Simulation summary

Task: estimate the LAK on r2SCAN geometries result for an O atom (bonded to 1 In and 2 Ga at 1.85 to 2.07 Å) in amorphous In-Ga-Zn oxide (In:Ga:Zn = 3:2:1) (defect-free, quenched sample 5) (remark: such values missed their lab check; a learned potential made the glass).
Answer: NQCC C_Q for ¹⁷O 4.90 MHz

Q: What does r2SCAN with semicore states give for an O atom (bonded to 3 Ga at 1.88 to 1.89 Å) (the lower in coupling of 2 such) in amorphous Ga-Zn oxide (Ga:Zn = 5:1) (defect-free, quenched sample 6) (remark: such values missed their lab check; a learned potential made the glass)?
A: The NQCC C_Q for ¹⁷O is 5.68 MHz.

Q: What does LAK on r2SCAN geometries give for an O atom (bonded to 3 Ga; 2.69 Å from the defect) at an O vacancy holding one H (charge -1; as H on metal; the missing O was bonded to 3 Ga; nearest metals Ga at 1.6 Å, In at 2.2 Å, Ga at 2.3 Å, Ga at 2.9 Å and Ga at 3.4 Å) in non-crystalline In-Ga oxide of metal composition In:Ga = 1:2 (remark: such values missed their lab check; a learned potential made the glass; metals trap two of the electrons, and in HSE06 such forms are almost never as stable as charge +1)?
A: The NQCC C_Q for ¹⁷O is 4.86 MHz.

Q: What does LAK on r2SCAN geometries give for an O atom (bonded to 2 Ga and 1 Zn; to 2 Ga and 2 Zn without the defect; 3.85 Å from the defect) at interstitial H (charge +1; as a hydroxyl; nearest metals Zn at 2.4 Å, Zn at 2.5 Å, Ga at 2.6 Å, Zn at 2.7 Å and Ga at 3.0 Å) in non-crystalline Ga-Zn oxide of metal composition Ga:Zn = 2:1 (remark: such values missed their lab check; a learned potential made the glass; includes a lasting rearrangement of the glass)?
A: The NQCC C_Q for ¹⁷O is 3.64 MHz.

Q: What does HSE06 on r2SCAN geometries give for an O atom (bonded to 3 Ga; 3.79 Å from the defect) at an O vacancy holding two H (charge 0; as two H on metals; the missing O was bonded to 2 Ga and 1 Zn; nearest metals Ga at 1.8 Å, Ga at 2.4 Å, Zn at 2.6 Å, Ga at 3.0 Å and Ga at 3.6 Å) in amorphous In-Ga-Zn oxide (In:Ga:Zn = 1:4:1) (remark: such values missed their lab check; a learned potential made the glass; includes a lasting rearrangement of the glass)?
A: The NQCC C_Q for ¹⁷O is 5.48 MHz.

Task: estimate the LAK on r2SCAN geometries result for an O atom (bonded to 3 Ga at 1.90 to 1.93 Å) in non-crystalline In-Ga oxide of metal composition In:Ga = 1:5 (pristine structure from quench run 5) (remark: such values missed their lab check; a learned potential made the glass).
Answer: NQCC C_Q for ¹⁷O 4.75 MHz

Q: What does HSE06 on r2SCAN geometries give for an O atom (bonded to 3 In and 1 Zn; to 4 In and 1 Zn without the defect; 3.60 Å from the defect) at an O vacancy (charge 0; the missing O was bonded to 2 In and 1 Zn; nearest metals In at 1.2 Å, In at 2.1 Å, Zn at 2.2 Å, Zn at 3.1 Å and In at 3.4 Å) in non-crystalline In-Zn oxide of metal composition In:Zn = 5:1 (remark: such values missed their lab check; a learned potential made the glass)?
A: The NQCC C_Q for ¹⁷O is -2.71 MHz.

Task: estimate the HSE06 on r2SCAN geometries result for an O atom (bonded to 1 In and 2 Zn; to 1 In and 3 Zn without the defect; 3.58 Å from the defect) at interstitial H (charge +1; as a hydroxyl; nearest metals In at 2.6 Å, In at 2.7 Å, In at 3.0 Å, In at 3.1 Å and In at 3.1 Å) in amorphous In-Zn oxide (In:Zn = 2:1) (remark: such values missed their lab check; a learned potential made the glass; includes a lasting rearrangement of the glass).
Answer: NQCC C_Q for ¹⁷O 3.45 MHz